Simulation summary

α-cristobalite SiO2(101) with 4.9 single silanols per nm², band of the O-H stretch of weakly hydrogen-bonded OH bonded to Si (the lower in wavenumber of 2 such; 2 modes per cell) at the reacting site after the step O-H* + RuCpEt(CO)2 → O-Ru(C5H5)(CO)2* + C2H6, 1.6 nm² cell by r2SCAN+rVV10 (remark: such values missed their lab check in r2SCAN+rVV10; the product may have lower forms) → harmonic wave number of the lowest-energy mode in the band 3743 1/cm, max. harmonic freq. in the band 3753 1/cm
β-Si3N4(0001) with 6.0 NH2/nm² and 6.0 NH/nm², band of the symmetric N-H stretch of weakly hydrogen-bonded NH2 bonded to Si (5 modes per cell) at the reacting site before the step N-MoF5* + NH3 → N-MoF4(NH2)* + HF (earlier: MoF6 binds at N-H and loses F as HF; one surface proton had also moved), 1.5 nm² cell by r2SCAN+rVV10 (remark: such values missed their lab check in r2SCAN+rVV10) → harmonic wave number of the lowest-energy mode in the band 3472 1/cm, max. harmonic freq. in the band 3538 1/cm, harmonic wavenumber ν̃ probed by a surface-normal electric field 3497 1/cm, harmonic wavenumber for an electric field parallel to the surface 3516 1/cm
hydroxylated α-Al2O3(0001) surface with 15.3 bridging OH groups per nm², band of the Al-O stretch of OH bonded to two Al (mixed with the bend of OH bonded to two Al; 2 modes per cell) at the reacting site after the step Ru(dmbd)(CO)3 → Ru(dmbd)(CO)2* + CO (dmbd = 2,3-dimethylbutadiene), 1.4 nm² cell by r2SCAN+rVV10 (remark: such values missed their lab check in r2SCAN+rVV10; the product may have lower forms; less sure, as it couples to atoms that were held) → harmonic wave number of the lowest-energy mode in the band 651 1/cm, max. harmonic freq. in the band 662 1/cm
otherwise H-terminated Si(110), band of the bend of SiH bonded to three Si (4 modes per cell) beside the reacting site before the step Ge2H6(g) → GeH3* + GeH3* (at two bonded surface atoms (bare Ge and bare Ge)), 1.3 nm² cell by r2SCAN+rVV10 → harmonic wave number of the lowest-energy mode in the band 617 1/cm, max. harmonic freq. in the band 635 1/cm
(0001) face of 4H-SiC with each surface silicon capped by a single OH group, band of the rock of CH3 bonded to Si (mixed with the Si-O stretch of OH bonded to Si; the highest in wavenumber of 3 such; 3 modes per cell) at the reacting site after the step O-H* + SiMe3(NMe2) → O-SiMe3* + HNMe2, 1.0 nm² cell by r2SCAN+rVV10 (remark: an idealized termination; the product may have lower forms) → harmonic wave number of the lowest-energy mode in the band 836 1/cm, max. harmonic freq. in the band 875 1/cm, harmonic wavenumber ν̃ probed by a surface-normal electric field 869 1/cm, harmonic wavenumber for an electric field parallel to the surface 849 1/cm
pristine Ta(110), band of the bend of CH bonded to two C and two Ta (mixed with the bend of CH bonded to two C and Ta; C-C stretch of CH bonded to two C and Ta; the 4th highest in wavenumber of 9 such; 2 modes per cell) at the reacting site after the step RuCp2 → Ru(C5H5)* + C5H5*, 1.2 nm² cell by r2SCAN+rVV10 (remark: such values missed their lab check in r2SCAN+rVV10; the product may have lower forms) → harmonic wave number of the lowest-energy mode in the band 1011 1/cm, max. harmonic freq. in the band 1045 1/cm
OH/H-terminated AlN(10-10) (one OH on each surface Al, one H on each surface N), band of the Hf-Cl stretch of Cl bonded to Hf (2 modes per cell) at the reacting site after the step O-H* + HfCl4 → O-HfCl3* + HCl, 0.9 nm² cell by r2SCAN+rVV10 (remark: the product may have lower forms; less sure, as it couples to atoms that were held) → harmonic wave number of the lowest-energy mode in the band 321 1/cm, max. harmonic freq. in the band 355 1/cm, harmonic wavenumber ν̃ probed by a surface-normal electric field 355 1/cm, harmonic wavenumber for an electric field parallel to the surface 331 1/cm
H-terminated Ge(100)-(2×1) (one H per dimer atom), band of the antisymmetric C-H stretch of CH3 bonded to C (2 modes per cell) at the reacting site after the step Ge-H* + Hf(NEtMe)4 → Ge-NEtMe* + HfH(NEtMe)3, 1.3 nm² cell by r2SCAN+rVV10 (remark: the product may have lower forms) → harmonic wave number of the lowest-energy mode in the band 3097 1/cm, max. harmonic freq. in the band 3103 1/cm
pristine Ru(0001), band of the C-H stretch of CH3 bonded to C (the higher in wavenumber of 2 such; 2 modes per cell) at the reacting site after the step SiH3(NiPr2) → SiH3* + NiPr2*, 1.0 nm² cell by r2SCAN+rVV10 (remark: such values missed their lab check in r2SCAN+rVV10; the product may have lower forms) → harmonic wave number of the lowest-energy mode in the band 3038 1/cm, max. harmonic freq. in the band 3043 1/cm
bare Ir(111), band of the antisymmetric deformation of CH3 bonded to N (the lower in wavenumber of 2 such; 2 modes per cell) at the reacting site before the step SiMe3* → SiMe2* + Me* (earlier: SiMe3(NMe2) dissociates at its bond to NMe2), 1.0 nm² cell by r2SCAN+rVV10 (remark: such values missed their lab check in r2SCAN+rVV10) → harmonic wave number of the lowest-energy mode in the band 1382 1/cm, max. harmonic freq. in the band 1406 1/cm
bare GaAs(110), band of the rock of CH3 bonded to N (the lower in wavenumber of 2 such; 3 modes per cell) at the reacting site after the step SiMe3(NMe2) → SiMe3* + NMe2*, 1.4 nm² cell by r2SCAN+rVV10 (remark: the product may have lower forms) → harmonic wave number of the lowest-energy mode in the band 1076 1/cm, max. harmonic freq. in the band 1141 1/cm
ZnS(110) (B3 structure) with a partially dissociated H2S layer (1:1 with surface Zn, one-third present as SH + H), band of the wag of SH2 bonded to Zn (the lower in wavenumber of 2 such; 2 modes per cell) at the reacting site before the step S-H* + SiMe3(NMe2) → S-SiMe3* + HNMe2, 1.2 nm² cell by r2SCAN+rVV10 → harmonic wave number of the lowest-energy mode in the band 520 1/cm, max. harmonic freq. in the band 526 1/cm